rev-vdW-DF2 predicts that the reaction TiNCl2* → TiCl2* + N* on N/Ti-terminated TiN(100) (remark: this method puts whole depositions too far uphill) has a ΔE of reaction with adsorbates at infinite separation of 2.67 eV.
rev-vdW-DF2 predicts that the surface step CH3CH* + O* → CH3C* + OH* on the (0001) face of cobalt (remark: not checked against measurements) has a ΔE of reaction with adsorbates at infinite separation of -0.28 eV.
RPBE//rev-vdW-DF2 gives the reaction HCOOH* → HCO* + OH* on Ru(10-15) precovered with 0.6 cymene per nm² (1.69 nm² cell, cymene: p-cymene) (remark: not checked against measurements; an adsorbed state may be short-lived; the search may have missed a lower arrangement of the layer) a ΔE of reaction with adsorbates at infinite separation of -0.80 eV.
rev-vdW-DF2//r2SCAN+rVV10 gives the etch step *HfF2 + HF(g) → *HfF2-F + H (on 1 O) (HF splitting its H-F bond; once the site has reacted with 2 HF) on clean monoclinic HfO2(001) surface (periodic surface cell, 1.06 nm² in area) (remark: not checked against measurements; the product is barely a minimum; the surface is metastable, as it has a lower form) a reaction energy relative to the separated reactants of -0.20 eV.
rev-vdW-DF2 gives the reaction Mo((CH3)3CN)(N(CH3)2)* → Mo((CH3)3CN)* + N(CH3)2* on Mo(321) (remark: this method puts whole depositions too far uphill; a ligand is bound by another atom than usual) a ΔE of reaction with adsorbates at infinite separation of -0.36 eV.
RPBE//rev-vdW-DF2 gives the reaction Ir(cyclo[CCH2CH2CHCHCH2CH2CH])(MeCp)* → Ir(MeCp)* + cyclo[CCH2CH2CHCHCH2CH2CH]* on Ir(211) (remark: this method puts whole depositions too far uphill) a ΔE of reaction with adsorbates at infinite separation of -0.90 eV.
RPBE//r2SCAN+rVV10 gives the reaction SiMe3Cl → SiC3H9* + Cl* (SiMe3Cl = chlorotrimethylsilane) on bare W(110) (1.13 nm² cell) (remark: not checked against measurements) a reaction energy to the adsorbed products relative to the separated reactants (annealed surface) of -0.59 eV.
RPBE//rev-vdW-DF2 predicts that the reaction BH3* + F* → BH2* + HF* on Rh(111) (remark: not checked against measurements) has a ΔE of reaction with adsorbates at infinite separation of -0.30 eV.